Crystal & Space group & Functional & Relative energy E$_{rel}$ (reference: P3221 structure) [meV per atom] \\
\hline
alpha-quartz GeO2 & P3121 & PBE & 0.00 \\